First-principles data

We ran ωB97X-D3(BJ) on gaseous PMe2(NHtBu)⁺ (doublet, cation of: (tert-butylamino)dimethylphosphine) and found that its net Hirshfeld charge on the P atom is 0.42 e, its Hirshfeld charge per methyl ligand is 0.14 e, its Hirshfeld charge on the tert-butylamido ligand is 0.30 e, its Hirshfeld spin on P is 0.54, its Hirshfeld spin density on each methyl ligand is 0.1 and its Hirshfeld spin population on the tert-butylamido ligand is 0.29. When gaseous PCl2Br (name: bromodichlorophosphine) is calculated with ωB97X-D3(BJ), the net Hirshfeld charge on the P atom is 0.21 e, the Hirshfeld charge on each Cl atom is -0.07 e and the net Hirshfeld charge on the Br atom is -0.07 e. We ran ωB97X-D3(BJ) on gaseous PH2(NEtMe)⁺ (doublet, cation of: (ethylmethylamino)phosphine) and found that its net Hirshfeld charge on the P atom is 0.38 e, its Hirshfeld charge on each terminal H atom bonded to the central P is 0.06 e, its net charge on the NEtMe moiety from Hirshfeld population analysis is 0.49 e, its Hirshfeld spin on P is 0.35, its Hirshfeld spin population per terminal H on the central P is 0.04 and its Hirshfeld ρ_spin(NEtMe) is 0.56. We ran ωB97X-D3(BJ) on gaseous PN⁻ (doublet, anion of: phosphorus mononitride) and found that its net Hirshfeld charge on the P atom is -0.44 e, its net Hirshfeld charge on the N atom is -0.56 e, its Hirshfeld spin on P is 0.58 and its Hirshfeld spin on N is 0.42. When gaseous PCl (name: phosphorus monochloride) is calculated with ωB97X-D3(BJ), the net Hirshfeld charge on the P atom is 0.07 e, the net Hirshfeld charge on the Cl atom is -0.07 e, the Hirshfeld spin on P is 1.73 and the Hirshfeld spin on Cl is 0.27.